Computed values

gaseous Ta(NtBu)F3 (name: (tert-butylimido)trifluorotantalum) was studied in binary-encounter-Bethe (BEB) theory on G0W0 levels//ωB97X-D3(BJ) (remark: not checked against measurements), where its Maxwellian electron-impact ionization rate coefficient at Te = 2 eV equals 3e-16 m³/s, its Maxwellian electron-impact ionization rate coefficient at Te = 3 eV equals 2.8e-15 m³/s, its Maxwellian electron-impact ionization rate coefficient at Te = 5 eV equals 2.1e-14 m³/s and its Maxwellian electron-impact ionization rate coefficient at Te = 10 eV equals 1.2e-13 m³/s.